DFT results

At the HSE06 on r²SCAN+rVV10 geometries level, polar orthorhombic HfO2 with Ce substituting for 18.8% of the cations (zero stress, single Hf26Ce6O64 SQS cell, homogeneous polarization switching with polar and spacer layers interchanged) (remark: another path to the same state is lower) shows a theoretical band gap (at the transition state) of 4.03 eV.

At the DD-PBE0 on r²SCAN+rVV10 geometries level, oxygen-deficient Al-doped rutile TiO2 (2 Ti-site Al and 1 O vacancy in 8 f.u.) (lowest arrangement found, (101) film strained 50% of the way to the lattice of MoO2, space group P1) (remark: not checked against measurements) shows a theoretical band gap of 3.82 eV.

According to HSE06 on r²SCAN+rVV10 geometries, polar orthorhombic (Pca21) HfO2 with Gd on 6.25% of the cation sites and compensating vacancies on 1.56% of the O sites ((001) film at +2% biaxial strain, one quasi-random Hf30Gd2O63 cell) (remark: not checked against measurements; 4f levels left out) has a theoretical band gap (counting any defect levels) of 4.92 eV.

At the r²SCAN+rVV10 level, wurtzite Zn0.67Mg0.33O with 6.25% uncompensated vacancies on the oxygen sublattice (no applied stress, one SQS realization with cell contents Zn32Mg16O45) (remark: the same calculation in HSE06 missed its lab check) shows a theoretical band gap (counting any defect levels) of 2.72 eV.

At the HSE06 on r²SCAN+rVV10 geometries level, Ga-doped zinc-blende Al0.67Sc0.33N (8.33% of cations replaced) (no applied stress, one SQS realization with cell contents Al28Sc16Ga4N48) (remark: this method missed its lab check) shows a theoretical band gap (counting any defect levels) of 4.07 eV.

According to DFT-HSE06, monoclinic (P21/c) Hf0.5Zr0.5O2 where La and Sc occupy 6.25% and 6.25% of the cation sites and compensating vacancies occupy 3.12% of the O sites (no applied stress, one SQS realization with cell contents Hf14Zr14La2Sc2O62) (remark: not checked against measurements) has a theoretical band gap (counting any defect levels) of 5.50 eV.

According to HSE06 on r²SCAN+rVV10 geometries, m-HfO2 (space group P21/c) with uncompensated oxygen vacancies at 1.56% of oxygen sites (lattice-matched to the (001) plane of the polar phase at -2% biaxial strain, in its own lowest-energy orientation, Hf32O63 supercell) (remark: not checked against measurements) has a theoretical band gap (counting any defect levels) of 2.67 eV.

According to DFT-HSE06, Mg-doped wurtzite ZnO with Mg on 25% of cation sites, confined to alternate (0001) planes (no external stress, supercell composition Zn36Mg12O48) (remark: this method missed its lab check) has a theoretical band gap (counting any defect levels) of 3.04 eV.